With HSE, we obtain for calcium hydride [Fm-3m] (remark: or more) a minimum vertical separation between the two highest valence bands near the VBM (HSE06) of 3.00 eV.